Computed values

transition-state theory on r2SCAN+rVV10 run on pristine Ru(0001), HfCl4 adsorbed on a full inhibitor layer of pivalic acid (bound by tBuCOOH → C5H9O2* + ½ H2; 3.8 per nm²), 1.57 nm² supercell (remark: not checked against measurements; with estimated vibrations) finished: Arrhenius activation energy of molecular desorption at 250 °C = 0.46 eV, log10 of the attempt frequency for molecular desorption in s⁻¹ at 250 °C = 16.5, log10(k_des/s⁻¹) for molecular desorption at 150 °C = 10.9, log10(k_des/s⁻¹) for molecular desorption at 250 °C = 12.0, log10(k_des/s⁻¹) for molecular desorption at 350 °C = 12.7
transition-state theory on rev-vdW-DF2//r2SCAN+rVV10 run on pristine Cu(111), HfCl4 adsorbed, 0.88 nm² supercell (remark: this method missed its lab check on desorption) finished: Arrhenius activation energy of molecular desorption at 250 °C = 0.61 eV, log10(k_des/s⁻¹) for molecular desorption at 150 °C = 9.2, log10(k_des/s⁻¹) for molecular desorption at 250 °C = 10.6, log10(k_des/s⁻¹) for molecular desorption at 350 °C = 11.6, log10(k_des/s⁻¹) for molecular desorption at 450 °C = 12.2
transition-state theory on rev-vdW-DF2//r2SCAN+rVV10 run on bare W(110), HfCl4 adsorbed on a full inhibitor layer of tris(dimethylamino)(methyl)silane (bound by SiMe(NMe2)3 → SiC5H15N2* + C2H6N*; 1.3 per nm²), less one molecule per cell,, 1.48 nm² cell (remark: not checked against measurements; with estimated vibrations) finished: Arrhenius activation energy of molecular desorption at 250 °C = 2.80 eV, log10(k_des/s⁻¹) for molecular desorption at 150 °C = -15.1, log10(k_des/s⁻¹) for molecular desorption at 250 °C = -8.7, log10(k_des/s⁻¹) for molecular desorption at 350 °C = -4.4
transition-state theory on rev-vdW-DF2//r2SCAN+rVV10 run on amorphous HfO2 surface with an OH density of 6.7 nm⁻², trimethoxy(propyl)silane adsorbed, 1.19 nm² supercell (remark: not checked against measurements; one patch of a glass that a learned potential made) finished: Arrhenius activation energy of molecular desorption at 250 °C = 1.08 eV, log10(k_des/s⁻¹) for molecular desorption at 150 °C = 7.8, log10(k_des/s⁻¹) for molecular desorption at 250 °C = 10.3, log10(k_des/s⁻¹) for molecular desorption at 350 °C = 12.0, log10(k_des/s⁻¹) for molecular desorption at 450 °C = 13.1
transition-state theory on HSE06-D3(BJ)//r2SCAN+rVV10 run on amorphous SiO2 surface with an OH density of 4.1 nm⁻², Mo(CO)6 adsorbed on a full inhibitor layer of trimethoxy(propyl)silane (bound by Si(nPr)(OMe)3 + H* → SiC5H13O2* + CH4O; 2.8 per nm²), 1.45 nm² supercell (remark: not checked against measurements; one patch of a glass that a learned potential made; the slab has a lower form; with estimated vibrations) finished: Arrhenius activation energy of molecular desorption at 250 °C = 0.41 eV, log10(k_des/s⁻¹) for molecular desorption at 150 °C = 11.5, log10(k_des/s⁻¹) for molecular desorption at 250 °C = 12.5, log10(k_des/s⁻¹) for molecular desorption at 350 °C = 13.1
transition-state theory on ωB97M-V//r2SCAN+rVV10 run on amorphous Si3N4, surface groups: 4.3 NH2/nm² + 4.3 NH/nm², tricarbonyl(2,3-dimethylbutadiene)ruthenium adsorbed on a full inhibitor layer of acetic acid (bound by AcOH + NH2* → C2H3O2* + NH3; 4.3 per nm²), 1.16 nm² supercell (remark: not checked against measurements; one patch of a glass that a learned potential made; the slab has a lower form; with estimated vibrations) finished: Arrhenius activation energy of molecular desorption at 250 °C = 0.69 eV, log10(k_des/s⁻¹) for molecular desorption at 150 °C = 10.3, log10(k_des/s⁻¹) for molecular desorption at 250 °C = 11.8, log10(k_des/s⁻¹) for molecular desorption at 350 °C = 12.9
transition-state theory on optB88-vdW//r2SCAN+rVV10 run on amorphous Al2O3 surface with an OH density of 7.2 nm⁻², Mo(CO)6 adsorbed on a full inhibitor layer of butyl(dimethylamino)dimethylsilane (bound by SiMe2(nBu)(NMe2) + H* → SiC6H15* + C2H7N; 2.7 per nm²), less one molecule per cell,, 1.11 nm² supercell (remark: not checked against measurements; one patch of a glass that a learned potential made; the reference layer relaxed to a lower form; the slab has a lower form; with estimated vibrations) finished: Arrhenius activation energy of molecular desorption at 250 °C = 0.53 eV, log10(k_des/s⁻¹) for molecular desorption at 150 °C = 10.1, log10(k_des/s⁻¹) for molecular desorption at 250 °C = 11.3, log10(k_des/s⁻¹) for molecular desorption at 350 °C = 12.1
transition-state theory on rev-vdW-DF2//r2SCAN+rVV10 run on native cobalt oxide, modelled as wurtzite CoO(0001) with 5.7 bridging OH/nm², H2O adsorbed on a full inhibitor layer of acetylacetone (enol) (bound by Hacac + OH* → C5H7O2* + H2O; 2.8 per nm²), 1.40 nm² supercell (remark: r2SCAN+rVV10 missed its lab check on layers' densities and losses; includes a rearrangement of the surface; this method nearly closes the oxide's gap) finished: Arrhenius activation energy of molecular desorption at 250 °C = 1.00 eV, log10(k_des/s⁻¹) for molecular desorption at 150 °C = 5.3, log10(k_des/s⁻¹) for molecular desorption at 250 °C = 7.6, log10(k_des/s⁻¹) for molecular desorption at 350 °C = 9.1, log10(k_des/s⁻¹) for molecular desorption at 450 °C = 10.2
transition-state theory on rev-vdW-DF2//r2SCAN+rVV10 run on bare Mo(110), MoO2Cl2 adsorbed on a full inhibitor layer of trichloro(propyl)silane (bound by Si(nPr)Cl3 → SiC3H7* + 3 Cl*; 2.0 per nm²), less one molecule per cell,, 1.54 nm² cell (remark: not checked against measurements; the inhibitors move aside, over an unknown barrier; the reference layer relaxed to a lower form; with estimated vibrations) finished: Arrhenius activation energy of molecular desorption at 400 °C = 3.59 eV, log10(k_des/s⁻¹) for molecular desorption at 250 °C = -16.5, log10(k_des/s⁻¹) for molecular desorption at 400 °C = -8.7, log10(k_des/s⁻¹) for molecular desorption at 550 °C = -3.8
transition-state theory on r2SCAN+rVV10 run on amorphous TiO2 with 4.1 OH per nm², tricarbonyl(1,3-cyclohexadiene)ruthenium adsorbed, 1.46 nm² cell (remark: not checked against measurements; one patch of a glass that a learned potential made) finished: Arrhenius activation energy of molecular desorption at 250 °C = 0.82 eV, log10 of the attempt frequency for molecular desorption in s⁻¹ at 250 °C = 18.1, log10(k_des/s⁻¹) for molecular desorption at 150 °C = 8.3, log10(k_des/s⁻¹) for molecular desorption at 250 °C = 10.2, log10(k_des/s⁻¹) for molecular desorption at 350 °C = 11.5, log10(k_des/s⁻¹) for molecular desorption at 450 °C = 12.3
transition-state theory on optB88-vdW//r2SCAN+rVV10 run on bare TiN(100), Mo(C6H6)2 adsorbed, 1.16 nm² cell (remark: not checked against measurements; a structure isn't fully relaxed) finished: Arrhenius activation energy of molecular desorption at 250 °C = 0.78 eV, log10(k_des/s⁻¹) for molecular desorption at 150 °C = 6.7, log10(k_des/s⁻¹) for molecular desorption at 250 °C = 8.5, log10(k_des/s⁻¹) for molecular desorption at 350 °C = 9.7, log10(k_des/s⁻¹) for molecular desorption at 450 °C = 10.6
transition-state theory on r2SCAN+rVV10 run on hydroxylated monoclinic ZrO2(-111), with 4.5 bridging OH per nm², tricarbonyl(trimethylenemethane)ruthenium adsorbed on a full inhibitor layer of butylphosphonic acid (bound by BuPO3H2 + OH* → PC4H10O3* + H2O; 4.5 per nm²), 1.33 nm² cell (remark: not checked against measurements; the reference layer relaxed to a lower form; with estimated vibrations) finished: Arrhenius activation energy of molecular desorption at 250 °C = 0.50 eV, log10 of the attempt frequency for molecular desorption in s⁻¹ at 250 °C = 17.6, log10(k_des/s⁻¹) for molecular desorption at 150 °C = 11.6, log10(k_des/s⁻¹) for molecular desorption at 250 °C = 12.8
transition-state theory on HSE06-D3(BJ)//r2SCAN+rVV10 run on Cu2O(100) with 5.6 bridging OH per nm² (a model of copper's native oxide), tetrakis(dimethylamido)molybdenum adsorbed, 1.43 nm² cell (remark: not checked against measurements) finished: Arrhenius activation energy of molecular desorption at 250 °C = 1.17 eV, log10(k_des/s⁻¹) for molecular desorption at 150 °C = 4.1, log10(k_des/s⁻¹) for molecular desorption at 250 °C = 6.8, log10(k_des/s⁻¹) for molecular desorption at 350 °C = 8.6, log10(k_des/s⁻¹) for molecular desorption at 450 °C = 9.9
transition-state theory on r2SCAN+rVV10 run on amorphous Ta2O5 with 4.7 OH per nm², tetraisopropoxohafnium adsorbed, 1.27 nm² cell (remark: not checked against measurements; one patch of a glass that a learned potential made; the adsorbed molecule has a nearly broken bond; the slab has a lower form) finished: Arrhenius activation energy of molecular desorption at 250 °C = 2.87 eV, log10 of the attempt frequency for molecular desorption in s⁻¹ at 250 °C = 25.0, log10(k_des/s⁻¹) for molecular desorption at 150 °C = -9.2, log10(k_des/s⁻¹) for molecular desorption at 250 °C = -2.7, log10(k_des/s⁻¹) for molecular desorption at 350 °C = 1.8, log10(k_des/s⁻¹) for molecular desorption at 450 °C = 5.0
transition-state theory on r2SCAN+rVV10 run on OH-terminated a-WO3 (4.1 OH/nm²) as a model for tungsten native oxide, MoO2Cl2 adsorbed on a full inhibitor layer of bis(dimethylamino)dimethylsilane (bound by SiMe2(NMe2)2 + 2 H* → SiC4H13N* + C2H7N; 2.0 per nm²), less one molecule per cell,, 1.46 nm² supercell (remark: not checked against measurements; one patch of a glass that a learned potential made; with estimated vibrations) finished: Arrhenius activation energy of molecular desorption at 400 °C = 1.39 eV, log10 of the attempt frequency for molecular desorption in s⁻¹ at 400 °C = 17.9, log10(k_des/s⁻¹) for molecular desorption at 250 °C = 4.4, log10(k_des/s⁻¹) for molecular desorption at 400 °C = 7.5, log10(k_des/s⁻¹) for molecular desorption at 550 °C = 9.3
transition-state theory on r2SCAN+rVV10 run on bare NiSi(010), in the setting Pnma, whose b is the shortest axis, MoOCl4 adsorbed, 1.13 nm² cell (remark: not checked against measurements; the slab has a lower form) finished: Arrhenius activation energy of molecular desorption at 250 °C = 4.54 eV, log10 of the attempt frequency for molecular desorption in s⁻¹ at 250 °C = 17.8, log10(k_des/s⁻¹) for molecular desorption at 150 °C = -36.2, log10(k_des/s⁻¹) for molecular desorption at 250 °C = -25.9, log10(k_des/s⁻¹) for molecular desorption at 350 °C = -18.9, log10(k_des/s⁻¹) for molecular desorption at 450 °C = -13.9